Computed values

Crystal; Case; Method; Remark; Result
Hf2Ni on c-BN(001); -; r2SCAN with HSE06 band edges; this method failed its lab check; "n-type barrier height 3.37 eV; p-type barrier height 2.41 eV"
β-AlGaO₃/β-Ga₂O₃ heterojunction, strained to β-Ga₂O₃ (001); -; a dielectric-dependent hybrid+SOC; -; "conduction band step from β-AlGaO₃ to β-Ga₂O₃ -0.863 eV; calculated band gap of β-AlGaO₃ 6.044 eV; calculated band gap of β-Ga₂O₃ 5.041 eV"
NbAu₂/AlGaSb₂(110); -; r2SCAN with HSE06 band edges; this method failed its lab check; "n-type barrier height 0.53 eV; p-type barrier height 0.32 eV"
R-3m SrCN2(01-12) on Ia-3 La2O3(110); -; r2SCAN+rVV10 with HSE06 band edges; -; "valence band step from La₂O₃ to SrCN₂ 1.11 eV; conduction band step from La₂O₃ to SrCN₂ 0.61 eV"
Mo₃Te₄(011̄2) (R3̄) on boron nitride (110) (F4̄3m); -; r2SCAN+rVV10; -; "minimum atom–atom distance between film and substrate 2.69 Å; interfacial dipole -0.27 eV"
CuZn(110) on HfSiO4(100) (zircon structure); -; r2SCAN+rVV10 with HSE06 band edges; -; n-type barrier height 2.58 eV
tetrapalladium sulfide (100) (P4̄2₁c) on gadolinium tantalate (001) (P2/c); -; r2SCAN+rVV10; -; "minimum atom–atom distance between film and substrate 2.08 Å; interfacial dipole 0.09 eV"
Zr3La on amorphous HfO2; -; r2SCAN meta-GGA; "a learned potential made the glass; this method failed a lab check: effective work function on HfO₂"; EWF 3.275 eV
Zr₃Sr on a-Al₂O₃; -; r2SCAN with HSE06 band edges; "a learned potential made the glass; doubtful"; p-type barrier height 5.076 eV
a-Al₀.₈Ge₀.₂O₁.₆–4H-SiC interface; -; r2SCAN with hybrid band edges; a learned potential made the glass; valence band step from Al₀.₈Ge₀.₂O₁.₆ to 4H-SiC 2.817 eV
I4/mmm Ca4Sb2O(001) on F-43m GaN(110); -; r2SCAN+rVV10 with HSE06 band edges; -; "valence band step from GaN to Ca₄Sb₂O 1.91 eV; conduction band step from GaN to Ca₄Sb₂O 0.27 eV"
ditantalum nitride (101̄0) (P3̄1m) on zirconium trisulfide (001) (P2₁/m); -; r2SCAN+rVV10; -; "minimum atom–atom distance between film and substrate 2.51 Å; interfacial dipole -0.64 eV"
LaGaₓY₁₋ₓO₃ (x = 0.5)/lanthanum scandate heterojunction, strained to LaGa₀.₅Y₀.₅O₃ (001); -; a dielectric-dependent hybrid+SOC; -; "valence band step from LaScO₃ to LaGa₀.₅Y₀.₅O₃ 0.045 eV; calculated band gap of LaGa₀.₅Y₀.₅O₃ 6.672 eV; calculated band gap of LaScO₃ 6.153 eV"
MoRh₃/c-BN(001); -; r2SCAN with HSE06 band edges; this method failed its lab check; "n-type barrier height 3.66 eV; p-type barrier height 2.12 eV"
film of pentamolybdenum trisilicide (100) (I4/mcm) on scandium oxide (100) (Ia3̄); -; r2SCAN+rVV10 with HSE06 band edges; this method failed a lab check: a barrier's change between two metals on one substrate; "n-type barrier height 1.41 eV; p-type barrier height 4.27 eV"
zirconia(110) (Fm3̄m) (distorted by relaxation) on iron(110) (Im3̄m); -; r2SCAN+rVV10; "it rests on a soft mode; an idealized interface; this method failed its lab check"; "relaxed-ion inverse interface capacitance 0.9 m²/F; ΔEOT (relaxed ions) 0.3 Å"
Bi(0001) on AlN(11−20) (wurtzite structure); -; r2SCAN+rVV10; -; interfacial separation 2.62 Å
Pt₂Ge/3C-SiC(110); -; r2SCAN meta-GGA; -; specific interfacial energy 1.09 J/m²
titanium aluminum carbide 312/zinc oxide (101̄0); -; r2SCAN meta-GGA; -; specific interfacial energy -2.96 J/m²
crystalline W₃HfN₄ on a-HfSiO₄, with 7 O/nm² at the interface; -; r2SCAN meta-GGA; a learned potential made the glass; work function Φ of the detached electrode 5.415 eV
Hf₂Au/silicon(111); -; r2SCAN meta-GGA; -; specific interfacial energy -0.33 J/m²
scandium disilicate (110)–rhodium(111) interface; -; r2SCAN+rVV10 with HSE06 band edges; -; n-type barrier height 2.34 eV
dicobalt silicide/silicon(111), with segregated Sb; -; r2SCAN with HSE06 band edges; this method failed its lab check; "n-type barrier height 0.05 eV; p-type barrier height 1.07 eV"
film of titanium silicon carbide (0001) (P6₃/mmc) on niobium pentoxide (100) (C2/c); -; r2SCAN+rVV10 with HSE06 band edges; this method failed a lab check: a barrier's change between two metals on one substrate; "n-type barrier height 0.32 eV; p-type barrier height 3.79 eV"
indium monosulfide (100) (Pnnm) grown on gadolinium scandate (100) (Pnma); -; r2SCAN+rVV10 with HSE06 band edges; 4f levels left out; "valence band step from GdScO₃ to InS 0.98 eV; conduction band step from GdScO₃ to InS -3.42 eV"
substitutional Al on the Ge/Si site at the NiSi₀.₅Ge₀.₅(101̄)/Si₀.₅Ge₀.₅(111) interface; 1.88×10¹⁴ per cm²; HSE06 hybrid DFT; "a nearly equal site gives another shift; an idealized interface; the same calculation in r2SCAN failed its lab check"; "n-type Schottky barrier height 0.51 eV; Φ_Bp 0.41 eV"
a-SiO₂/largely crystalline HfO₂ with a mixed BO_x–LuO_x layer (50% B, 50% Lu); -; r2SCAN meta-GGA; a learned potential made the glass; "change in threshold voltage -0.141 V; added stack thickness Δt 2.315 Å; excess energy per cation over the crystalline oxide 0.162 eV"
In₀.₆₂₅Ga₀.₃₇₅As₀.₈₇₅Sb₀.₁₂₅/Al₀.₆₂₅Ga₀.₃₇₅As₀.₈₁₂₅Sb₀.₁₈₇₅ heterojunction, strained to InP (001); -; HSE06+SOC; -; "valence band step from Al₀.₆₂₅Ga₀.₃₇₅As₀.₈₁₂₅Sb₀.₁₈₇₅ to In₀.₆₂₅Ga₀.₃₇₅As₀.₈₇₅Sb₀.₁₂₅ 0.275 eV; calculated band gap of In₀.₆₂₅Ga₀.₃₇₅As₀.₈₇₅Sb₀.₁₂₅ 0.347 eV"
silver(100) (Fm3̄m) on iron(II) fluoride (001) (P4₂/mnm); -; r2SCAN+rVV10; this method failed a lab check: work of separation; ideal work of separation 0.87 J/m²
indium monoselenide (0001) (P6₃/mmc) grown on K₂MgH₄(001) (I4/mmm); -; r2SCAN+rVV10 with HSE06 band edges; -; "valence band step from K₂MgH₄ to InSe -0.94 eV; conduction band step from K₂MgH₄ to InSe -4.42 eV"
P-6m2 WC(11-20) on Pca21 ZrO2(210); -; r2SCAN+rVV10 with HSE06 band edges; this method failed a lab check: a barrier's change between two metals on one substrate; "n-type barrier height 1.37 eV; p-type barrier height 4.13 eV"
AlP₁₋ₓSbₓ (x = 0.8125)/AlAs₁₋ₓSbₓ (x = 0.75) heterojunction, strained to InAs (001); -; HSE06+SOC; -; "conduction band step from AlP₀.₁₈₇₅Sb₀.₈₁₂₅ to AlAs₀.₂₅Sb₀.₇₅ 0.066 eV; valence band step from AlAs₀.₂₅Sb₀.₇₅ to AlP₀.₁₈₇₅Sb₀.₈₁₂₅ 0.006 eV; calculated band gap of AlP₀.₁₈₇₅Sb₀.₈₁₂₅ 1.340 eV; calculated band gap of AlAs₀.₂₅Sb₀.₇₅ 1.412 eV"